WMoO6 (space group Pm) was studied in LDA (remark: doubtful: it includes the strain energy of another functional's geometry), where its formation energy equals -2.35 eV/atom.

Within rSCAN, Bi2 Pd1 Sn3 Sr3 (space group #157) is found to have a density of states within about 0.4 eV of the Fermi level of 0.453 states/eV per atom.

an Ag1 Se4 Te1(110) slab (space group #13) (slab thickness = 4.0 Å) was studied in HSE06 (remark: doubtful: it includes the strain energy of another functional's geometry), where its surface energy equals 0.04 J/m2.

Within optPBE-vdW, a neutral copper vacancy (VCu) (site 4 of 5) in Cu10 Sc1 Zr1 (space group #47) (24-atom supercell, elemental reference states) (remark: doubtful: it includes the strain energy of another functional's geometry) is found to have a formation energy of 0.84 eV.